(110) Sc₄Te₄Se surface (C2/m), d_slab = 11.3 Å | DFT (LDA) (remark: doubtful: it includes the strain energy of another functional's geometry) | specific surface energy: 1.09 J m-2
Sn2SSe3 (R-3m), sheet, 1 layer | r2SCAN+rVV10 | electron affinity: 5.33 eV